First-principles data

Formula & Symmetry & Case & Theory & Result \\
\hline
Cu6SeS5 & P3m1 & +3% shear strain between [0001] and [1-100] & GGA-PBE & D(E) averaged from about 0.4 eV below to about 0.4 eV above E$_F$ 0.310 states/eV per atom \\
Ba3FeN3 & P63/m & -4.5% biaxial strain in the (0001) plane & DFT-LDA & D(E) averaged from about 0.4 eV below to about 0.4 eV above E$_F$ 0.458 states/eV per atom; maximum local spin moment 1.212 μB \\
InB2P3 & Cmcm & - & DFT-LDA & D(E) averaged from about 0.4 eV below to about 0.4 eV above E$_F$ 0.253 states/eV per atom \\
Al$_6$Cu$_3$IrRu$_4$ & Amm2, no. 38 & (001) plane strained biaxially by +1.5%, remaining dimensions unchanged & GGA-PBEsol & D(E) averaged from about 0.4 eV below to about 0.4 eV above E$_F$ 0.521 states/eV per atom; strain-induced change in total energy 8.287 meV per atom; direction-averaged in-plane stress σ$_{ip}$ (positive for tension) 6.500 GPa \\